Calculated properties

amorphous InGaZnO4 cooled from the melt at 270 K/ps, O atom (bonded to 2 In and 1 Ga at 1.84 to 2.16 Å), pristine, quenched model 7 | r2SCAN with semicore states (remark: such values missed their lab check; a learned potential made the glass) | ¹⁷O C_Q: 5.58 MHz
α-cristobalite SiO2(101) with 4.9 ≡Si-OH per nm² (one OH per surface Si bearing it), etch step (*CH2)2(*O)SiF + HF(g) + H2O(g) → (*CH2)(*O)SiF2 + *CH3 + H2O(g) (HF breaking the Si-C back bond, with H2O as the proton's relay; CH2 in place of two of the site's O neighbours), 1.63 nm² slab cell | ωB97M-V//r2SCAN+rVV10 (remark: not checked against measurements) | pre-reaction coadsorption energy of both molecules, negative when bound: -1.22 eV | reaction energy from the separated reactants to the separated products: -0.98 eV | reaction energy from the separated reactants to the adsorbed products, before desorption: -1.46 eV | desorption energy of the gaseous reaction product: 0.48 eV